Q: What does r²SCAN give for KReF6 (Fm-3m)?
A: The density of states within about 0.4 eV of the Fermi energy is 0.524 states/eV per atom, the spin polarisation near the Fermi level is 100 % and the maximum atom-resolved spin moment is 1.687 Bohr magnetons.

Task: estimate the OFR2 result for In substituting for Zn (site 1 of 2) in Mg8LaZn4 (I4/mmm) (1 in 16) (remark: doubtful).
Answer: density of states within about 0.4 eV of the Fermi energy 0.326 states/eV per atom

Task: estimate the GGA-PBEsol result for Ca4Au3Zn (Pmm2).
Answer: density of states within about 0.4 eV of the Fermi energy 0.579 states/eV per atom

Q: What does HSE give for Pt5Ag3 (Cm)?
A: The density of states within about 0.4 eV of the Fermi energy is 0.557 states/eV per atom.

Q: What does GGA-PBEsol give for La6RuTe5 (C2/m)?
A: The density of states within about 0.4 eV of the Fermi energy is 0.706 states/eV per atom.

Q: What does optPBE-vdW give for CsGaP (Immm)?
A: The density of states within about 0.4 eV of the Fermi energy is 0.223 states/eV per atom.

Q: What does rMS-RPBEl give for a copper-for-iridium substitution in NiAs-type IrSb (1 out of 24)?
A: The density of states within about 0.4 eV of the Fermi energy is 0.470 states/eV per atom.

Q: What does HSE give for a silver-for-rhodium substitution in Hf2RuRh (Fm-3m) (1 out of 8)?
A: The density of states within about 0.4 eV of the Fermi energy is 0.552 states/eV per atom.

Task: estimate the HSE result for La2PSe (C2/c).
Answer: density of states within about 0.4 eV of the Fermi energy 0.321 states/eV per atom

Q: What does GGA-PBEsol give for Rh substituting for Co (site 1 of 3) in TiRu2IrCo4 (C2/m) (1 in 16)?
A: The density of states within about 0.4 eV of the Fermi energy is 1.260 states/eV per atom.

Task: estimate the HSE result for La12AgAu2Zn6Al3 (C2).
Answer: density of states within about 0.4 eV of the Fermi energy 0.717 states/eV per atom

Task: estimate the GGA-PBEsol result for L21 YAg2In.
Answer: density of states within about 0.4 eV of the Fermi energy 0.385 states/eV per atom